Simulation summary

formula & symmetry & case & functional & remark & surface energy per unit area [J m⁻²] \\
\hline
monoclinic In$_{6}$P$_{5}$As & C2 & (100) surface plane, 6.3-Å-thick slab & r2SCAN+D3(BJ)-ATM & - & 0.86 \\
Hf4FeSi & P4/mcc & (110) surface, 9.0 Å film & HSE06 & doubtful: it includes the strain energy of another functional's geometry & 1.83 \\
trigonal IrPt$_{2}$ & P-3m1 & (10-10) surface plane, 7.2-Å-thick slab & r2SCAN & - & 2.08 \\
monoclinic NiCu & C2/m & (001) surface plane, 15.4-Å-thick slab & MEAM (force field) & - & 1.74 \\
orthorhombic Ca$_{3}$CrN$_{3}$ & Cmcm & (001) surface plane, 7.5-Å-thick slab & r2SCAN & - & 0.86 \\
rhombohedral Ti$_{2}$CuAl$_{4}$ & R3m & (11-20) surface plane, 4.2-Å-thick slab & r2SCAN & doubtful: the cells may differ in a second way, such as a distortion that only some of them made, so their differences needn't come from the stated change & 1.42 \\
trigonal MgZn$_{2}$F$_{6}$ & P-31m & (10-10) surface plane, 17.7-Å-thick slab & r2SCAN+D4 & - & 0.95 \\
trigonal Hf$_{2}$CoCuGe$_{2}$ & P3m1 & (11-20) surface plane, 6.1-Å-thick slab & r2SCAN & - & 2.05 \\
MnPt3 & P63/mmc & (0001) surface, 9.0 Å film & HSE06 & doubtful: it includes the strain energy of another functional's geometry & 1.54 \\
orthorhombic NiSn$_{2}$ & Pnma & (010) surface plane, 4.0-Å-thick slab & r2SCAN+rVV10 & - & 1.04 \\
hexagonal Mg$_{3}$La$_{3}$Au$_{2}$In & P-62m & (10-10) surface plane, 13.1-Å-thick slab & r2SCAN & - & 1.03 \\
α-ZrSi & Pnma & (110) surface, 6.6 Å film & SG4 & doubtful: it includes the strain energy of another functional's geometry & 2.14 \\